crystal & symmetry & system & theory & remark & result \\
\hline
Ba2MgAs2 & Ibam & - & PET-OMAD-S (machine-learned potential) & - & lowest optical phonon at the zone centre (negative if imaginary) 57.75 cm⁻¹ \\
orthorhombic NiMnCo₂Ru₄ & Amm2 & - & PBEsol & - & lowest optical phonon at the zone centre (negative if imaginary) 107.4 cm⁻¹ \\
tetragonal ZnPdRhHf & I4̄m2 & - & PET-OMat-S (machine-learned potential) & - & lowest optical phonon at the zone centre (negative if imaginary) 122.5 cm⁻¹ \\
NbRh2Co & P4/mmm & - & SevenNet-0 (machine-learned potential) & - & lowest optical phonon at the zone centre (negative if imaginary) 99.38 cm⁻¹ \\
monoclinic C₁₈H₁₀Br₂N₂O₄ & P2₁/c & - & r²SCAN+D3(BJ) & doubtful: the cell's symmetry or starting geometry may have kept it from a lower structure & lowest optical phonon at the zone centre (negative if imaginary) 28.84 cm⁻¹ \\
Pd2Cu2Sn & C2/m & - & PBEsol & - & lowest optical phonon at the zone centre (negative if imaginary) 99.45 cm⁻¹; reflectance at 589 nm 58.28 %; refractive index at 589 nm 1.742; extinction coefficient at 589 nm 3.031; refractive index at 193 nm 1.571; extinction coefficient at 193 nm 1.778 \\
orthorhombic NiBa₃ & Cmmm & - & MACE-MPA-0 (machine-learned potential) & - & lowest optical phonon at the zone centre (negative if imaginary) 44.42 cm⁻¹ \\
cubic Au₃V & Pm3̄m & - & HSE06 & - & lowest optical phonon at the zone centre (negative if imaginary) 74.43 cm⁻¹ \\
Sc3Co4Si4 & Immm & - & PET-OMat-S (machine-learned potential) & - & lowest optical phonon at the zone centre (negative if imaginary) 128.9 cm⁻¹ \\
tetragonal PbAu₂Sb & P4/mmm & - & optB88-vdW & - & lowest optical phonon at the zone centre (negative if imaginary) 21.41 cm⁻¹ \\
orthorhombic Bi₂Ca₄BaO₂ & Pmm2 & - & PBEsol & - & lowest optical phonon at the zone centre (negative if imaginary) 46.04 cm⁻¹ \\
monoclinic PdCo₄Fe₃ & Pm & - & EAM (force field) & - & lowest optical phonon at the zone centre (negative if imaginary) 77.24 cm⁻¹ \\
orthorhombic C₂N₂Se & Cmce & 8 GPa & rVV10 & - & lowest optical phonon at the zone centre (negative if imaginary) -25.92 cm⁻¹ \\
monoclinic LiYBaTe₃ & P2₁/m & - & MACE-MPA-0 (machine-learned potential) & - & lowest optical phonon at the zone centre (negative if imaginary) 34.53 cm⁻¹ \\
trigonal Mo₄V₅ & P3̄m1 & - & PBEsol & - & lowest optical phonon at the zone centre (negative if imaginary) 142.3 cm⁻¹ \\
tetragonal Ni₃PdFe₂Re₄ & P4mm & - & MACE-MPA-0 (machine-learned potential) & - & lowest optical phonon at the zone centre (negative if imaginary) 62.28 cm⁻¹ \\